## wurtzite CdSe [P63mc], Rh on Cd's site
HSE06 results
remark: spin-orbit coupling matters here, and is left out; less sure for a partly filled d or f shell
transition level above valence band (+1/0): 0.22 eV
transition level below conduction band (+1/0): 1.37 eV

## 2H-phase MoS2 (P63/mmc) with 2.08% Cl-for-S substitution (dopant concentration 7.7×10²⁰ cm⁻³), bulk layered material, dopants in the neutral charge state, periodically repeated, pristine-host r2SCAN+rVV10 cell, Cs (m) point symmetry at the dopant site, without SOC
HSE06 on r2SCAN+rVV10 geometries results
remark: not checked against measurements; another form is close in energy, and other methods may prefer it; one dopant per cell can't show mixed charge states
number of free carriers per dopant in the host's bands: 0.00